Calculated properties

DFT (r2SCAN) gives Y2CoNiC [P4/mmm] a bare conduction-electron plasma energy Ep of 3.45 eV, a minimum unscreened plasma energy over polarizations of 3.39 eV, a lowest-energy plasmon of 14.33 eV, a solar energy absorption of an opaque layer of 47 %, a luminous transmittance of a 10 nm thick film of 30 % and a width of the hyperbolic frequency range of 0.00 eV. DFT (r2SCAN) gives MnRu2Zn [P4/mmm] a formation energy per atom of -0.1 eV/atom. DFT (r2SCAN) gives Ba3RhIn2 [C2/c] a partial DOS of Ba 5d states at EF per eV and Ba atom of 0.56, a partial DOS of Rh 4d states at EF per eV and Rh atom of 0.41, a partial DOS of In 5s states at EF per eV and In atom of 0.013 and a partial DOS of In 5p states at EF per eV and In atom of 0.63. DFT (r2SCAN) gives La2Au3Al4Sb [P-4m2] a nearest-neighbour bond length d(Au–Al) of 2.46 angstrom, a nearest-neighbour bond length d(Al–Sb) of 2.72 angstrom and a nearest-neighbour bond length d(La–Al) of 3.41 angstrom. r2SCAN+U shifted to the HSE06 gap predicts that Ba2LaCrO6 [C2/m] has a n(0) of 2.33, a clamped-ion dielectric permittivity ε(∞) of 5.45, an index of refraction n for 589 nm light of 2.64, a double refraction at long wavelengths of 0.044, a birefringence (λ = 589 nm) of 0.150 and a direct optical absorption onset E_onset at 1 μm⁻¹ of 1.83 eV. r2SCAN shifted to the HSE06 gap gives KBeScSe3 [Cmcm] a refractive index along the a axis at 589 nm of 2.66, a refractive index n along [010] at λ = 589 nm of 2.34 and a RI at 589 nm (along c) of 2.56. r2SCAN + spin-orbit coupling gives Cs2Ba2TeO6 [C2/m] a valence-band spin splitting of 0.00 meV, a valence-band spin-splitting coefficient α of 0.00 eV Å, a CB spin splitting of 0.00 meV and a k-linear conduction-band spin-splitting coefficient of 0.00 eV Å. r2SCAN+rVV10 gives ThBrCl3 [Cmcm] an energy above hull (E_hull) of 116 meV per atom, an atomisation energy per atom of 4.67 eV/atom, a mass per unit volume of 4.23 g cm⁻³ and a SOC-corrected formation energy of -2.318 eV/atom. r2SCAN+rVV10 gives CuIn5Se4S4 [P-42m] an effective mass of holes in the a–b plane of 3.2 mₑ and a hole mass parallel to the c-axis of 4.8 mₑ. DFT (r2SCAN) gives MgRh2Ge [Fm-3m] a R(450 nm) of 43 %, a R(550 nm) of 46 %, a R(633 nm) of 45 % and a R(650 nm) of 45 %. r2SCAN+rVV10 predicts that Hg2USe2 [C2/m] has an occupied Se 4p band centre relative to EF of -3.16 eV. r2SCAN+rVV10 shifted to the HSE06 gap predicts that Ba3P2S8 [P-3m1] has a direct optical absorption onset E_onset at 1 μm⁻¹ of 3.70 eV, a theoretical absorption onset relative to the band gap of 0.71 eV, a direct optical absorption onset E_onset at 10 μm⁻¹ of 4.37 eV, a linear absorption coefficient (direct transitions, 589 nm) of 0.00 per μm and an ideal solar cell efficiency η (thickness L = 0.5 μm, direct absorption) of 0.6 %. hybrid DFT (HSE06) gives KB21H18 [C2] a theoretical bandgap energy of 5.4 eV. DFT (r2SCAN) predicts that ZrPt9In2 [P4/mmm] has a bare conduction-electron plasma energy Ep of 3.63 eV, a minimum unscreened plasma energy over polarizations of 3.44 eV, a lowest-energy plasmon of 23.00 eV, a solar energy absorption of an opaque layer of 40 %, a luminous transmittance of a 10 nm thick film of 11 % and a width of the hyperbolic frequency range of 0.00 eV. r2SCAN+U gives NaCa2PuBr8 [P2/m] a nearest-neighbour bond length d(Ca–Br) of 2.84 angstrom, a nearest-neighbour bond length d(Pu–Br) of 2.88 angstrom and a nearest-neighbour bond length d(Na–Br) of 2.92 angstrom. DFT (r2SCAN) predicts that Zr3Ni3Bi4 [I-43d] has a ΔE(VB1–VB2) of 0.00 eV.